Computed values

Li2H6SeSO10 in P1 by r²SCAN+D3(BJ)-ATM (remark: doubtful: this method may have relaxed the cell to another structure than the given one) -> volume 9.4 Å³ per atom
epsilon-InSe in P-6m2 by PBE+D3(BJ) -> volume 29.0 Å³ per atom
Ge2ZrSiN4 in I-4 by PET-OMAD-S (machine-learned potential) -> volume 13.9 Å³ per atom
AgIn3 in I4/mmm by DFT-PBEsol -> volume 22.4 Å³ per atom
Co4NiSi10 in Immm by GFN1-xTB (tight binding) -> volume 13.8 Å³ per atom
LaLuAl2O6 in I-42m by DFT (LDA) -> volume 10.1 Å³ per atom
In3AlN2Sb2 in Cmm2 by DFT-PBE -> volume 22.8 Å³ per atom
MgZnO2 in Ima2 by DFT-PBEsol -> volume 11.9 Å³ per atom